amorphous InGaZnO₄ cooled from the melt at 270 K/ps, O atom (bonded to 3 In and 1 Ga; 2.95 Å from the defect) at interstitial H (charge +1; as a hydroxyl; nearest metals Ga at 2.3 Å, In at 2.5 Å, Ga at 2.5 Å, Zn at 2.6 Å and Ga at 2.7 Å)
functional: HSE06 on r2SCAN geometries
remark: such values missed their lab check; a learned potential made the glass
quadrupole coupling C_Q of ¹⁷O: -2.49 MHz